First-principles data

the interface of CoSi2(001) on Si0.5Ge0.5(001)
functional: HSE06 hybrid DFT
remark: an idealized interface; the same calculation in r2SCAN failed its lab check
electron barrier: 0.59 eV
hole barrier: 0.34 eV

Be(0001) on CaF2(111) (fluorite structure)
functional: r2SCAN+rVV10
remark: this method failed a lab check: a work of adhesion's change between two substrates
work of separation: 0.38 J/m²
work of adhesion (at most twice the metal's surface energy): 0.38 J/m²
contact angle: 144 degrees

MoB on BP(001)
functional: r2SCAN meta-GGA
interface energy: 0.98 J/m²

4H-SiC–Ga0.5Si0.5O1.27N0.32 interface
functional: r2SCAN meta-GGA
remark: a learned potential made the glass
insulator density: 3.398 g/cm³
insulator's optical permittivity: 2.878

SrTiO3(110) [Pm-3m]/SrCN2(01-12) [R-3m] interface
functional: r2SCAN+rVV10
work of separation: 1.31 J/m²
shortest distance across: 2.21 Å
interface dipole: 1.48 eV

AlF3(11−20) (rhombohedral trifluoride type) covered by Tl(0001)
functional: r2SCAN+rVV10 with HSE06 band edges
electron barrier: 0.75 eV

ScPt3(100) [Pm-3m]/InGaN2(100) [Pmc21] [wurtzite (11-20)] interface
functional: r2SCAN+rVV10
shortest distance across: 2.05 Å
interface dipole: 0.13 eV

PbTi3O7(001) [P21/m]/BP(111)B [F-43m] interface
functional: r2SCAN+rVV10
work of separation: 1.28 J/m²
shortest distance across: 1.36 Å
interface dipole: -1.59 eV

R-3c NdAlO3(11-20) on Pca21 HfO2(110)
functional: r2SCAN+rVV10
work of separation: 2.65 J/m²
shortest distance across: 1.92 Å
interface dipole: 1.99 eV

LiPb(01-12) [R-3m]/Dy2O3(110) [Ia-3] interface
functional: r2SCAN+rVV10
shortest distance across: 1.82 Å
interface dipole: 1.56 eV

Ga-doped TiSi(101)/Si(001) interface (Ga on Si site), 1.69×10¹⁴ atoms/cm²
functional: r2SCAN meta-GGA
remark: a nearly equal site gives another shift; an idealized interface; this method failed its lab check
energy relative to the main interface site (in place of Si, in the interior of Si): 0.92 eV
energy relative to the main interface site (in place of Si, in the seventh atomic layer of Si): 0.86 eV
energy relative to the main interface site (in place of Si, in the third atomic layer of Si): 0.54 eV
energy relative to the main interface site (in place of Si, in the first atomic layer of Si): 0.00 eV
energy relative to the main interface site (in place of Si, in the first atomic layer of TiSi): 0.06 eV
energy relative to the main interface site (in place of Si, in the interior of TiSi): 0.69 eV

diamond(111)/ZrRu2 interface
functional: r2SCAN meta-GGA
interface energy: 2.96 J/m²

crystalline W3Mo on amorphous HfO2
functional: r2SCAN with HSE06 band edges
remark: a learned potential made the glass; doubtful
hole barrier: 3.966 eV

ZnSe(001)/TaPt2 interface
functional: r2SCAN with HSE06 band edges
remark: this method failed its lab check
electron barrier: 0.83 eV
hole barrier: 1.46 eV

Ga-doped TiGe2(010)/Ge(001) interface (Ga on Ge site), 1.24×10¹⁴ atoms/cm²
functional: r2SCAN meta-GGA
remark: the Fermi level reaches a band edge; an idealized interface; this method failed its lab check
electron barrier: 0.38 eV
hole barrier: -0.03 eV

Pnma LaLuO3(100) on P-6m2 WC(10-10)
functional: r2SCAN+rVV10
remark: this method missed its lab check
static permittivity of the film's bulk crystal along the normal: 25.0
electronic permittivity of the film's bulk crystal along the normal: 4.44